DFT results

Q: What does DFT (PBEsol) give for Na3Rb2CsP2 (space group R-3m)?
A: The shear modulus (Hill average) is 6.05 GPa, the Young's modulus (Hill average) is 15.77 GPa, the elastic constant C11 is 19.61 GPa, the elastic constant C12 is 7.78 GPa and the elastic constant C13 is 9.20 GPa.

Q: What does DFT (PBEsol) give for GaAlTe3 (space group Cc) (+2% biaxial strain in the (100) plane, other dimensions held) (remark: without LO-TO splitting)?
A: The highest zone-center phonon is 326 cm-1.

Task: estimate the DFT (PBEsol) result for Au3Ni (space group P4/mmm) (-1.5% biaxial strain in the (001) plane).
Answer: density of states within about 0.2 eV of the Fermi level 0.600 states/eV per atom, mean Fermi velocity 5.123 10⁵ m/s, energy relative to the unstrained cell 1.379 meV/atom and mean in-plane stress, positive in tension -0.819 GPa

Task: estimate the vdW-DF-C09 result for zinc-blende GaSb (space group F-43m).
Answer: theoretical band gap 0.00 eV
In experiments on it, the band gap is 0.7 eV (ZnS type, 298 K).

Task: estimate the r²SCAN+D4+SOC result for Bi4AlIn3 (space group P-4m2).
Answer: volume 36.8 Å³/atom

Task: estimate the DFT (PBEsol) result for GaIn5As3PSb2 (space group P1) (-1.2% biaxial strain in the (010) plane).
Answer: energy relative to the unstrained cell 1.896 meV/atom and mean in-plane stress, positive in tension -0.909 GPa

Q: What does MVS give for Li3PS4 (space group P-43m)?
A: The theoretical band gap is 3.84 eV.

Task: estimate the HISS result for CdMgBa4 (space group P4/mmm).
Answer: elastic constant C33 20.27 GPa, elastic constant C44 8.80 GPa, Poisson's ratio (Hill average) 0.210, longitudinal speed of sound in a polycrystal 2.604 km/s, transverse speed of sound in a polycrystal 1.578 km/s and elastic Debye temperature 141.1 K

Task: estimate the evGW@r²SCAN result for InHgF3 (space group Pm-3m).
Answer: theoretical band gap 4.35 eV

Task: estimate the r2SCAN meta-GGA result for Ni2In3 (space group P-3m1) (+0.8% uniaxial strain along [11-20]).
Answer: lowest optical phonon at the zone centre (negative if imaginary) 111.2 cm⁻¹

Task: estimate the MACE-MPA-0+D3(BJ) (machine-learned potential) result for Sn2ZrS5Se (space group P3m1).
Answer: lowest optical phonon at the zone centre (negative if imaginary) 25.00 cm⁻¹

Task: estimate the WC result for ZrCaN2 (space group R-3m) (at 12 GPa) (remark: without LO-TO splitting).
Answer: highest zone-center phonon 644 cm-1

Task: estimate the r2SCAN meta-GGA result for Cu2V4CN (space group P-3m1).
Answer: resistivity at 300 K 56.6 μΩ cm

Task: estimate the r²SCANh result for AgGdTe2 (space group P-421m).
Answer: largest spin moment on one atom 7.051 μB

Task: estimate the rev-vdW-DF2 result for TaRb3Se2Po2 (space group Fmm2).
Answer: hole mass (harmonic mean over directions) 0.789 m_e

Task: estimate the r2SCAN meta-GGA result for Ta4Nb4CoRu (space group Cmmm).
Answer: density of states within about 0.4 eV of the Fermi level 0.690 states/eV per atom, spin polarisation near the Fermi level 10.14 %, highest zone-centre vibration of the computed cell 247.3 cm⁻¹, largest spin moment on one atom 1.547 μB and energy of mixing from Ta2Nb2Ru and Ta2Nb2Co in the I4/mmm structure -16.32 meV/atom